First-principles data

Cd3ZnS4 (Amm2, orthorhombic); SevenNet-l3i5 (machine-learned potential); heat of formation: -0.67 eV atom⁻¹
Ga2GeTe (11-20) (R3m, rhombohedral), d_slab = 8.3 Å; r²SCAN+D3(BJ) (remark: doubtful: it includes the strain energy of another functional's geometry); γ_surf: 0.64 J/m2
Ba2BiSbO4Cl2 (Amm2, orthorhombic); HSE03 (remark: doubtful: it includes the strain energy of another functional's geometry); energy relative to the composition-weighted average of BaSbO2Cl and BaBiO2Cl in their Cmcm forms: -0.828 meV atom⁻¹
Pt2Mo-type VNi2 (0 0 1) (Immm, orthorhombic), d_slab = 15.0 Å; DFT-PBE (remark: doubtful: it includes the strain energy of another functional's geometry); γ_surf: 2.94 J/m2
Ti2TaNi6Pt3 (Pmm2, orthorhombic), Cu incorporated on the Ni sublattice (CuNi) (site 6 of 6), 16.7% Cu-doped; DFT (LDA); DOS within ~0.4 eV of E_F: 0.797 states/eV per atom
SnGe5Si2 (P3m1, trigonal), P incorporated on the Sn sublattice (PSn), sublattice concentration 1/4; PET-MAD-S 1.6 (machine-learned potential); substitution energy E_sub: 0.05 eV
AlGaAs2 (P3m1, trigonal); DFT (LDA); mean atomic volume: 22.6 A^3/atom
spherocobaltite (CoCO3), Cu incorporated on the Co sublattice (CuCo), sublattice concentration 1/8; B3LYP (remark: doubtful); computed largest eigenvalue gap in the neighborhood of the Fermi level: 2.077 eV; computed HOMO-LUMO energy gap ΔE_HL: 2.057 eV; total magnetic moment per cell: 4 μ_B; maximum site-projected spin moment: 2.718 μ_B
ZrSn2S6 (C2/m, monoclinic), two-dimensional crystal, 1 monolayer; r²SCAN+D3(BJ); heat of formation: -0.89 eV atom⁻¹
TiSSe (P3m1, trigonal), two-dimensional crystal, 3 layers thick; DFT (LDA); DOS within ~0.2 eV of E_F: 0.254 states/eV per atom
Ta2V3CN4 (1 1 0) (I4/mmm, tetragonal), d_slab = 8.4 Å; DFT-PBE; work function Φ: 3.17 eV
InAl3N4 (0 1 0) (Cm, monoclinic), d_slab = 8.0 Å; DFT-r2SCAN (remark: doubtful: it includes the strain energy of another functional's geometry); γ_surf: 2.00 J/m2
ZrO2, film, in (010) orientation,, roughly 8 angstroms thick; HSE06@PBE; computed direct band gap: 3.555 eV
r-BN, two-dimensional crystal, 2 layers thick; DFT (LDA); cleaving energy: 0.16 J/m2
Mg3ZnSnSiO8 (R3m); DFT-PBEsol; static ε_r: 11.5
CoTc (P4/mmm, tetragonal); WC; mean atomic volume: 12.0 A^3/atom
HfSiO4 (0 1 0) (Cmmm, orthorhombic), d_slab = 13.1 Å; DFT-PBEsol; ionization potential: 7.19 eV
TaWSi4 (P-1, triclinic); PET-MAD-S 1.6 (machine-learned potential); bulk elastic modulus: 171 GPa
CsAuBr3 perovskite (I4/mmm, tetragonal), neutral Cs vacancy (VCs), 30-atom simulation cell; revPBE+D3(BJ); computed largest eigenvalue gap in the neighborhood of the Fermi level: 1.144 eV; computed HOMO-LUMO energy gap ΔE_HL: 0.000 eV [measured: undoped CsAuBr3 (distorted perovskite, I4/mmm): optical gap = 1.6 eV (optical reflectivity)]
wurtzite AlAs (P63mc), (11-20) surface, 8.1 Å film; DFT-HSE06; ionization potential: 5.97 eV [measured: AlAs (F-43m): ionisation energy = 6 eV]
LiSbS2 (P2_1/m, monoclinic); GW (G0W0 from PBE) (remark: doubtful: the step to a band edge, which was taken from another method's bands, may not hold here); computed bandgap: 0.59 eV
LiInAg6O4 (R-3m, rhombohedral); DFT-PBEsol; mean atomic volume: 17.9 A^3/atom
AgPt3Au2 (1 0 0) (C2, monoclinic), d_slab = 4.6 Å; DFT-PBEsol; work function Φ: 5.49 eV
ZnGeN2 (R3m, rhombohedral), neutral Ge vacancy (VGe), biaxial ε_∥ = -0.8%, (0001) plane in the ordered lattice's basis, cell size 28 atoms, μ_i at pure-element values; DFT-PBEsol; energy of formation: 4.75 eV